{"formula": "clean (0001) facet of α-Al2O3", "case": "reaction Al* + WCl6(g) → [1 W in Al's place, with 3 Cl adsorbed]* + AlCl3(g) at a top Al atom (originally bonded to 3 O), 1.37 nm² cell", "xc": "HSE06-D3(BJ)//r2SCAN+rVV10", "remark": "not checked against measurements; the new atom lies far from the old one's site", "reaction energy ΔE of the surface conversion [eV]": -3.50}
{"formula": "bare bixbyite In2O3(111)", "case": "reaction In* + WCl6(g) → [1 W in In's place, with 3 Cl adsorbed]* + InCl3(g) at a top In atom (originally bonded to 5 O), 1.78 nm² cell", "xc": "r2SCAN+rVV10", "remark": "not checked against measurements", "reaction energy ΔE of the surface conversion [eV]": -5.66}
{"formula": "adsorbate-free m-HfO2(-111)", "case": "reaction Hf* + ZrCl4(g) → [1 Zr in Hf's place]* + HfCl4(g) at a top Hf atom (originally bonded to 6 O), 1.31 nm² cell", "xc": "RPBE//r2SCAN+rVV10", "remark": "not checked against measurements", "reaction energy ΔE of the surface conversion [eV]": 0.01}
{"formula": "bare Cr2O3(01-12)", "case": "reaction Cr* + SiCl4(g) → [1 Si in Cr's place, with 1 Cl adsorbed]* + CrCl3(g) at a top Cr atom (originally bonded to 5 O), 1.32 nm² cell", "xc": "HSE06-D3(BJ)//r2SCAN+rVV10", "remark": "not checked against measurements", "reaction energy ΔE of the surface conversion [eV]": 0.16}
{"formula": "clean β-Ga2O3(010) surface", "case": "reaction Ga* + NbF5(g) → [1 Nb in Ga's place, with 2 F adsorbed]* + GaF3(g) at a top Ga atom (originally bonded to 3 O), 1.37 nm² cell", "xc": "rev-vdW-DF2//r2SCAN+rVV10", "remark": "not checked against measurements; the surface is metastable, as it has a lower form", "reaction energy ΔE of the surface conversion [eV]": -1.62}
{"formula": "MgO(100) at zero adsorbate coverage", "case": "reaction Mg* + WCl6(g) → [1 W in Mg's place, with 4 Cl adsorbed]* + MgCl2(g) at a top Mg atom (originally bonded to 5 O), 1.41 nm² cell", "xc": "rev-vdW-DF2//r2SCAN+rVV10", "remark": "not checked against measurements", "reaction energy ΔE of the surface conversion [eV]": -1.71}
{"formula": "clean Y2O3(111) surface of the bixbyite phase", "case": "reaction Y* + MoF6(g) → [1 Mo in Y's place, with 3 F adsorbed]* + YF3(g) at a top Y atom (originally bonded to 5 O), 1.94 nm² cell", "xc": "rev-vdW-DF2//r2SCAN+rVV10", "remark": "not checked against measurements", "reaction energy ΔE of the surface conversion [eV]": -5.17}
{"formula": "(110)-oriented rutile TiO2 with a bare surface", "case": "reaction Ti* + 2 BF3(g) → [2 B in Ti's place, with 2 F adsorbed]* + TiF4(g) at a top Ti atom (originally bonded to 5 O), 1.15 nm² cell", "xc": "rev-vdW-DF2//r2SCAN+rVV10", "remark": "not checked against measurements; sensitive to the slab's thickness; the new atom lies far from the old one's site", "reaction energy ΔE of the surface conversion [eV]": -1.29}
{"formula": "CuO(111) at zero adsorbate coverage", "case": "reaction Cu* + SiCl4(g) → [1 Si in Cu's place, with 2 Cl adsorbed]* + CuCl2(g) at a top Cu atom (originally bonded to 3 O), 1.39 nm² cell", "xc": "r2SCAN+rVV10", "remark": "not checked against measurements; another spin state is close in energy; electrons also move or pair; its electronic state is in doubt; r2SCAN+rVV10 distorts this crystal's cell", "reaction energy ΔE of the surface conversion [eV]": -2.12}
{"formula": "adsorbate-free m-ZrO2(-111)", "case": "reaction Zr* + TiCl4(g) → [1 Ti in Zr's place]* + ZrCl4(g) at a top Zr atom (originally bonded to 6 O), 1.33 nm² cell", "xc": "HSE06-D3(BJ)//r2SCAN+rVV10", "remark": "not checked against measurements", "reaction energy ΔE of the surface conversion [eV]": 0.69}
{"formula": "clean hexagonal La2O3(0001) surface", "case": "reaction La* + AlCl3(g) → [1 Al in La's place]* + LaCl3(g) at a top La atom (originally bonded to 6 O), 1.20 nm² cell", "xc": "RPBE//r2SCAN+rVV10", "remark": "not checked against measurements", "reaction energy ΔE of the surface conversion [eV]": 0.30}